First-principles data

When monoclinic orthophosphoric acid (space group #14) is calculated with revTPSS (remark: it relaxed far from the starting structure), the unit-cell edge length a is 6.051 angstrom, the lattice constant b is 4.847 angstrom, the unit cell dimension c is 13.342 angstrom and the β angle is 97.07 degrees.